With r2SCAN, we obtain for amorphous BeSiO3 on GaN (remark: a learned potential made the glass) a dielectric layer mass density of 2.25 g/cm3 and an ε_∞ of the gate dielectric of 2.29.

Calculations on CaO (100) covered by Zn (0001) with r2SCAN+rVV10 yield a shortest interatomic distance across the interface of 2.05 angstrom and an interfacial dipole of 1.79 eV.

Calculations on Ge (110) covered by Mg2Ge (110), coincidence cell 3 with r2SCAN+rVV10 yield a work per unit area to separate the interface into two free surfaces of 1.57 J/m2, a shortest interatomic distance across the interface of 2.47 angstrom and an interfacial dipole of -0.719 eV.

Calculations on Sr3GeO (100) covered by Sr3SiO (100) with r2SCAN+rVV10 yield a work per unit area to separate the interface into two free surfaces of 1.53 J/m2, a shortest interatomic distance across the interface of 2.54 angstrom and an interfacial dipole of -0.0893 eV.

With r2SCAN+rVV10 with HSE06 band edges, we obtain for a CaO2 (001)/MgSb2O6 (100) stack a valence band discontinuity ΔE_v (positive if higher in CaO2) of 2.60 eV and a conduction band discontinuity ΔE_c (positive if higher in CaO2) of 4.44 eV.

Calculations on LaYScAlO6 (space group Pc) with r2SCAN yield a modulus of rigidity of 98 GPa and a Young's modulus (Y) of 250 GPa.

With r2SCAN+rVV10 with HSE06 band edges, we obtain for a GdTaO4 (010)/Sr2NI (0001) stack (remark: 4f levels left out) a valence band discontinuity ΔE_v (positive if higher in GdTaO4) of -2.25 eV and a conduction band discontinuity ΔE_c (positive if higher in GdTaO4) of 0.556 eV.

Calculations on an InGaAs (In content 50%)/In0.125Al0.75Ga0.125As0.625Sb0.375 heterostructure on a (001) InP substrate with HSE06 + SOC yield a conduction band discontinuity ΔE_c (positive if higher in In0.125Al0.75Ga0.125As0.625Sb0.375) of 0.884 eV, a valence band discontinuity ΔE_v (positive if higher in In0.5Ga0.5As) of -0.00927 eV, a calculated band gap of In0.5Ga0.5As of 0.652 eV and a calculated band gap of In0.125Al0.75Ga0.125As0.625Sb0.375 of 1.53 eV.

Calculations on a cubic CdS (110)/Ca3WO6 (10-1) stack with r2SCAN+rVV10 with HSE06 band edges yield a valence band discontinuity ΔE_v (positive if higher in CdS) of 1.29 eV and a conduction band discontinuity ΔE_c (positive if higher in CdS) of -1.22 eV.

Calculations on BAs (110) covered by TaIr3 (110) with r2SCAN+rVV10 yield a shortest interatomic distance across the interface of 2.04 angstrom and an interfacial dipole of -0.375 eV.

With HSE06 + SOC, we obtain for a GaAsSb (Sb content 75%)/GaAsSb (Sb content 50%) heterostructure on a (001) InP substrate a conduction band discontinuity ΔE_c (positive if higher in GaAs0.5Sb0.5) of -0.139 eV, a valence band discontinuity ΔE_v (positive if higher in GaAs0.25Sb0.75) of 0.246 eV, a calculated band gap of GaAs0.25Sb0.75 of 0.634 eV and a calculated band gap of GaAs0.5Sb0.5 of 0.741 eV.

With r2SCAN+rVV10 with HSE06 band edges, we obtain for an As2O5 (110)/B (10-11) stack a valence band discontinuity ΔE_v (positive if higher in As2O5) of -2.46 eV and a conduction band discontinuity ΔE_c (positive if higher in As2O5) of -0.725 eV.

With r2SCAN, we obtain for LaReN2 (space group P4/mmm) a heat of formation of -1.1 eV per atom.

Calculations on TeO3 (01-12) covered by CaF2 (110), coincidence cell 3 with r2SCAN+rVV10 yield a work per unit area to separate the interface into two free surfaces of 0.400 J/m2, a shortest interatomic distance across the interface of 2.35 angstrom and an interfacial dipole of -0.910 eV.

With r2SCAN+rVV10 with HSE06 band edges, we obtain for F-43m AgI(100) on C2/m CuNbO3(110) a valence band discontinuity ΔE_v (positive if higher in AgI) of 0.901 eV and a conduction band discontinuity ΔE_c (positive if higher in AgI) of 0.936 eV.

With r2SCAN+U, we obtain for BiFeO3 (space group P4mm, no. 99) an epitaxial strain on sapphire(0001) (best symmetry-preserving lattice match) of 3.5 %, an area of the smallest cell commensurate with sapphire(0001) at no more than 2% misfit of 133 Å², a misfit strain ε on Si(001) (optimal simple match with symmetry preserved) of 3.5 % and an in-plane strain ε at the optimal simple epitaxial match with sapphire(0001) of 3.5 %.

Calculations on CsS (010) covered by CdBr2 (0001) [4H polytype] with r2SCAN+rVV10 yield a work per unit area to separate the interface into two free surfaces of 0.184 J/m2, a shortest interatomic distance across the interface of 3.32 angstrom and an interfacial dipole of 0.250 eV.

With r2SCAN+rVV10, we obtain for P4/nmm SrHBr(001) on F-43m ZnTe(110), fit 2 a work per unit area to separate the interface into two free surfaces of 0.237 J/m2, a shortest interatomic distance across the interface of 2.95 angstrom and an interfacial dipole of 0.114 eV.

Calculations on rhombohedral LaAlO3 (0001) covered by GdAlO3 (110), coincidence cell 3 with r2SCAN+rVV10 yield a work per unit area to separate the interface into two free surfaces of 4.13 J/m2, a shortest interatomic distance across the interface of 1.88 angstrom and an interfacial dipole of 0.326 eV.

Calculations on Fm-3m Al(111) on P63/mmc Nb2AlC(0001) with r2SCAN+rVV10 yield a work per unit area to separate the interface into two free surfaces of 4.04 J/m2, a shortest interatomic distance across the interface of 2.64 angstrom and a work function difference (Al minus Nb2AlC) of -0.764 eV.

Calculations on F-43m AlSb(110) on Immm CsS(101) with r2SCAN+rVV10 with HSE06 band edges yield a valence band discontinuity ΔE_v (positive if higher in AlSb) of 0.668 eV and a conduction band discontinuity ΔE_c (positive if higher in AlSb) of -0.481 eV.

With r2SCAN+rVV10, we obtain for P-3m1 Ti2O(0001) on P63/mmc C(0001) a work per unit area to separate the interface into two free surfaces of 2.19 J/m2, a shortest interatomic distance across the interface of 2.20 angstrom and a work function difference (Ti2O minus C) of 0.386 eV.

Calculations on Fm-3m ZrN(100) on Fm-3m CaO(100) with r2SCAN+rVV10 with HSE06 band edges (remark: this method failed a lab check: a barrier's change between two metals on one substrate) yield a Schottky barrier to the conduction band of 0.653 eV and a Schottky barrier to the valence band of 4.66 eV.

Calculations on BeN2Ti (space group Pna2_1, no. 33) with r2SCAN+rVV10 yield a magnetic moment per atom of 0.0 μB per atom.

With r2SCAN+rVV10 with HSE06 band edges, we obtain for an AgAlS2 (101)/GaAs (110) stack a valence band discontinuity ΔE_v (positive if higher in AgAlS2) of -1.43 eV and a conduction band discontinuity ΔE_c (positive if higher in AgAlS2) of 0.457 eV.

With r2SCAN, we obtain for a-Al2O3 with a Re3Hf overlayer (remark: a learned potential made the glass; this method failed a lab check: effective work function on HfO₂) an effective work function of 3.95 eV.

With r2SCAN+rVV10 with HSE06 band edges, we obtain for Pm-3m YPd3(100) on Pm-3m BaZrO3(100) (remark: this method failed a lab check: a barrier's change between two metals on one substrate) a Schottky barrier to the conduction band of 0.710 eV and a Schottky barrier to the valence band of 3.97 eV.

Calculations on the VSe2–ML MoS2 interface with r2SCAN+rVV10 yield an unrelaxed interfacial cleavage energy of 0.298 J/m2, an interlayer distance of 3.40 angstrom, a WF of the contact of 5.23 eV and a vacuum level with the sheet relative to that without it of -0.0181 eV.

Calculations on the interface between a-Al0.8Hf0.2O1.6 and 4H-SiC with r2SCAN with hybrid band edges (remark: a learned potential made the glass) yield a valence band discontinuity ΔE_v (positive if higher in 4H-SiC) of 2.72 eV.

With HSE06 + SOC, we obtain for a ZnMgSe (Zn content 93.75%)/In0.4375Al0.375Ga0.1875P heterostructure on a (110) GaAs substrate (remark: this method failed a lab check: barrier for electrons) a conduction band discontinuity ΔE_c (positive if higher in In0.4375Al0.375Ga0.1875P) of 0.152 eV.

With HSE06 + SOC, we obtain for an AlGaN (Al content 68.75%)/AlN heterostructure on a (0001) In0.0625Al0.9375N substrate a conduction band discontinuity ΔE_c (positive if higher in AlN) of 0.557 eV, a calculated band gap of Al0.6875Ga0.3125N of 4.74 eV and a calculated band gap of AlN of 5.45 eV.

Calculations on Ta2Se3 (10-1) covered by TaC (100) with r2SCAN+rVV10 yield a work per unit area to separate the interface into two free surfaces of 0.929 J/m2, a shortest interatomic distance across the interface of 2.71 angstrom and a work function difference (TaC minus Ta2Se3) of -0.880 eV.